Simulation summary

| Formula | Symmetry | Case | Theory | Remark | Engineering shear strain γ at the ideal shear strength [%] |
|---|---|---|---|---|---|
| Al3Ta | No. 139 | D0₂₂, shear (001)/[010], all other stress components relaxed | r²SCAN | not checked against measurements; in r2SCAN an instability sets in before the peak | 30 |
| SiC | P63mc | 6H polytype, in shear on (0001) along [1-100], other stresses relaxed | GGA-PBEsol | not checked against measurements | 24.5 |
| WC | No. 187 | WC prototype, fully relaxed shear in the (11-22)[-1-123] slip system | GGA-PBEsol | not checked against measurements | 28 |
| SnCu3 | No. 59 | Strukturbericht D0_a, b < c < a setting, shearing along [100] on (010), other stresses held at zero | GGA-PBEsol | not checked against measurements | 17.5 |
| VSi2 | No. 180 | C40 crystal, shear plane (0001), shear direction [01-10], cell otherwise free to relax | RPBE | not checked against measurements | 21 |
| InAs | No. 216 | shear plane (111), shear direction [11-2], remaining stresses zero | RPBE | not checked against measurements | 35 |
| CdTe | No. 216 | shear plane (001), shear direction [110], remaining stresses zero | RPBE | not checked against measurements | 26.7 |
| AlTi2N | No. 194 | MAX phase, (10-10)[-12-10] shear, other stresses relaxed | GGA-PBEsol | not checked against measurements | 24.5 |
| BP | No. 216 | shear plane (111), shear direction [11-2], remaining stresses zero | RPBE | not checked against measurements; another distortion may set in much earlier; the crystal gives way abruptly | 46.4 |
| Sn5Cu6 | No. 15 | η′-phase structure, axes b < c < a, β = 98°, in shear on (110) along [1-10], other stresses relaxed | RPBE | not checked against measurements; earlier instabilities weren't tested | 17.5 |
| Al3Pd2 | No. 164 | D5₁₃ structure, (11-20)[0001] shear, all other stress components relaxed | r²SCAN | not checked against measurements; the indices depend on the axes' setting, which may be turned 180° about c from the usual one | 17.5 |
| Ag3Sn | Pmmn | D0a structure, axes b < c < a, in shear on (010) along [001], other stresses relaxed | GGA-PBEsol | not checked against measurements | 11.6 |